First-principles data

We ran r2SCAN+D4 on AgBaLaTeO6 [F-43m, no. 216] and found that its average electron effective mass is 0.41 mₑ.
We ran vdW-DF-cx on Mo<sub>3</sub>WSe<sub>2</sub>Te<sub>6</sub> [Cm, #8] (remark: doubtful) and found that its average electron effective mass is 0.56 mₑ.
When Sn<sub>4</sub>SSe<sub>3</sub> [Pm, #6] is calculated with rev-vdW-DF2, the average electron effective mass is 0.18 mₑ.
When TlAu3O2 [P-3m1] is calculated with DFT (PBE), the average electron effective mass is 0.46 mₑ.
We ran DFT (PBE) on W<sub>2</sub>Zn<sub>3</sub>Mg<sub>3</sub>N<sub>8</sub> [Pm, #6] and found that its average electron effective mass is 0.98 mₑ.
When HfMgO<sub>3</sub> [P4mm, #99] (fixed MgTiO<sub>3</sub> cell) is calculated with mBJ, the average electron effective mass is 0.50 mₑ.
We ran PBE+D3(BJ) on B<sub>4</sub>N<sub>3</sub>P [Pmm2, #25] and found that its average electron effective mass is 0.32 mₑ.
We ran DFT (PBE) on Zn<sub>4</sub>MgS<sub>5</sub> [R3m, #160] ((0001) in-plane biaxial strain of +3%, no out-of-plane cell relaxation) and found that its average electron effective mass is 0.17 mₑ.
We ran DFT (PBE) on ZrHfY<sub>4</sub>O<sub>10</sub> [Amm2, #38] and found that its average electron effective mass is 0.53 mₑ.
We ran DFT (PBE) on YLaH<sub>6</sub>O<sub>6</sub> [P-6, #174] ((0001) biaxial strain, ε = -1.2%) and found that its average electron effective mass is 0.52 mₑ.
We ran DFT (r2SCAN) on a sheet of In2SeS and found that its average electron effective mass is 0.23 mₑ.
When Zn<sub>3</sub>SeTe<sub>2</sub> [P3m1, #156] is calculated with PBE+D3, the average electron effective mass is 0.08 mₑ.
We ran optB88-vdW on Ba<sub>2</sub>Cs<sub>2</sub>Cl<sub>3</sub>Br<sub>3</sub> [Pmm2, #25] (fixed Cs<sub>2</sub>Pb<sub>2</sub>Cl<sub>3</sub>Br<sub>3</sub> cell) and found that its average electron effective mass is 0.40 mₑ.
We ran PBE+D3(BJ) on Ga8Se5S3 [P3m1] and found that its average electron effective mass is 0.17 mₑ.
We ran mBJ on Zr<sub>2</sub>SrBa<sub>3</sub>O<sub>8</sub> [Amm2, #38] (+3% uniaxial deformation along [001]) (remark: doubtful) and found that its average electron effective mass is 0.64 mₑ.
When AlGa<sub>2</sub>P<sub>2</sub>As [P3m1, #156] is calculated with DFT (PBE), the average electron effective mass is 0.10 mₑ.
We ran mBJ on Zn<sub>3</sub>Cd<sub>2</sub>S<sub>5</sub> [R3m, #160] and found that its average electron effective mass is 0.27 mₑ.
We ran WC on Zn<sub>2</sub>SO [Cm, #8] (shear strain of +4.5% between the [001] and [100] directions) and found that its average electron effective mass is 0.16 mₑ.
We ran optB88-vdW on ZnCd<sub>2</sub>MgTe<sub>4</sub> [Cm, #8] and found that its average electron effective mass is 0.09 mₑ.
When a 2D slab of MoW<sub>3</sub>S<sub>7</sub>Te (+2.4% in-plane biaxial strain) is calculated with DFT (PBE), the average electron effective mass is 0.34 mₑ.
When TiHfPb<sub>2</sub>O<sub>6</sub> [Fm-3m, #225] (-2.4% uniaxial deformation along [110]) is calculated with mBJ, the average electron effective mass is 1.09 mₑ.
We ran rVV10 on MoWTe<sub>4</sub> [P-6m2, #187] and found that its average electron effective mass is 0.50 mₑ.
When MoWS<sub>2</sub>Se<sub>2</sub> [Pm, #6] ((001) biaxial strain, ε = -1.5%) is calculated with GFN1-xTB (tight binding) (remark: doubtful: it relaxed to a cell whose proportions differ from the given one's by over 8%), the average electron effective mass is 0.77 mₑ.
We ran DFT (LDA) on Pb2TiSnO6 [Pmm2] and found that its average electron effective mass is 0.57 mₑ.